Crystal; Space group; Case; lab value; Method; Result
CTa2Zr; #194; -; -; DFT-r2SCAN; "theoretical density 11.94 g cm⁻³; average nearest-neighbour interatomic distance 2.424 Å; unit cell dimension a 3.116 Å; lattice parameter c 15.38 Å; average of the 3 shortest interatomic distances from the Ta site 2.193 Å"
AlAu3Pd4; #139; -; -; DFT-r2SCAN; "theoretical density 13.81 g cm⁻³; average nearest-neighbour interatomic distance 2.731 Å; unit cell dimension a 4.129 Å; lattice parameter c 14.71 Å; average of the 14 shortest interatomic distances from the Au site 2.953 Å"
MgZnO2; P4/mmm; 3 + 3 superlattice; -; DFT-r2SCAN; "theoretical density 5.303 g cm⁻³; average nearest-neighbour interatomic distance 2.102 Å; unit cell dimension a 2.996 Å; lattice parameter c 12.73 Å; average distance between Mg and its 6 nearest neighbours 2.110 Å; average distance between Zn and its 6 nearest neighbours 2.129 Å"
Pb3SnTe4; #221; -; -; DFT-HSE06; "theoretical density 7.636 g cm⁻³; average nearest-neighbour interatomic distance 3.239 Å; unit cell dimension a 6.479 Å; average distance between Pb and its 6 nearest neighbours 3.239 Å; average distance between Sn and its 6 nearest neighbours 3.239 Å"
Ti4Si3Pt; Cmmm; -; -; DFT-r2SCAN; "theoretical density 6.748 g cm⁻³; average nearest-neighbour interatomic distance 2.678 Å; unit cell dimension a 7.609 Å; cell parameter along the b axis 7.611 Å; lattice parameter c 4.001 Å; average of the 12 shortest interatomic distances from the Pt site 2.745 Å"
In2S3; R-3; -; In2S3 (β, I41/amd): density 4.63 g/cm³ (300 K); DFT-r2SCAN; "theoretical density 4.681 g cm⁻³; average nearest-neighbour interatomic distance 2.588 Å; unit cell dimension a 6.561 Å; lattice parameter c 18.60 Å; average of the 6 shortest interatomic distances from the In site 2.639 Å"
AlNiRuSc; #216; -; -; DFT-PBEsol; "theoretical density 6.913 g cm⁻³; average nearest-neighbour interatomic distance 2.624 Å; unit cell dimension a 6.061 Å; average of the 8 shortest interatomic distances from the Sc site 2.624 Å"
AsCd4P2Rb; #123; -; -; DFT-HSE06; "theoretical density 5.248 g cm⁻³; average nearest-neighbour interatomic distance 2.807 Å; unit cell dimension a 4.465 Å; lattice parameter c 10.67 Å; average of the 4 shortest interatomic distances from the Cd site 2.746 Å"